Calculated properties

| crystal | space group | case | theory | remark | result |
|---|---|---|---|---|---|
| Sr2PtZn7 | C222, orthorhombic | Al_Zn center (site 4 of 5), 1 out of 21 | r2SCAN | - | mean density of states in a window of roughly ±0.4 eV centred on EF 0.428 states/eV per atom |
| Hf4C2SbAs | P-6m2 | Ti substituting for Hf (site 1 of 2), 1 in 16 | rev-vdW-DF2 | - | mean density of states in a window of roughly ±0.4 eV centred on EF 0.437 states/eV per atom |
| HfTiV3Mo2 | C2/m, monoclinic | - | HSE12s | doubtful: this method may have relaxed the cell to another structure than the given one | mean density of states in a window of roughly ±0.4 eV centred on EF 0.842 states/eV per atom |
| Co5Ni6Cu | Cmmm | Ga substituting for Co (site 2 of 3), 1 in 15 | HSEsol | doubtful: the run may have ended in a false, metastable or unconverged electronic or spin state | mean density of states in a window of roughly ±0.4 eV centred on EF 0.324 states/eV per atom; spin polarization P close to the Fermi level -32.03 %; total magnetic moment per cell 40.55 μB |
| Sr5PtAg2 | C2/c, monoclinic | Cd_Ag center, x_Cd = 25% | r2SCAN+SOC | - | mean density of states in a window of roughly ±0.4 eV centred on EF 0.612 states/eV per atom |
| Rb2LiCdF6 | Fm-3m, cubic | K_Li center, 1 out of 4 | r2SCAN+D4 | - | mean density of states in a window of roughly ±0.4 eV centred on EF 0.541 states/eV per atom |
| UCoAl | P-62m, hexagonal | Si_Al center, 1 out of 9 | r2SCAN | doubtful | mean density of states in a window of roughly ±0.4 eV centred on EF 0.967 states/eV per atom; spin polarization P close to the Fermi level 40.22 %; total magnetic moment per cell 14.89 μB; highest spin magnetic moment among all atomic sites 1.815 μB |
| delafossite PdCoO2 | R-3m | - | r2SCAN+SOC | - | mean density of states in a window of roughly ±0.4 eV centred on EF 0.180 states/eV per atom |
| RuPtAl2 | P4/mmm, tetragonal | Al_Ru[0] center, supercell of 32 atoms | r2SCAN+SOC | - | mean density of states in a window of roughly ±0.4 eV centred on EF 0.216 states/eV per atom |
| Ir3Cu | P4/mmm | neutral Cu vacancy, 32-atom cell | r2SCAN+SOC | - | mean density of states in a window of roughly ±0.4 eV centred on EF 0.806 states/eV per atom |
| Ta5WCN5 | Pm, monoclinic | - | MGGAC | - | mean density of states in a window of roughly ±0.4 eV centred on EF 0.135 states/eV per atom |
| CaYSe2 | R-3m, rhombohedral | Cl_Se center, 1 out of 14 | HISS | - | mean density of states in a window of roughly ±0.4 eV centred on EF 0.309 states/eV per atom |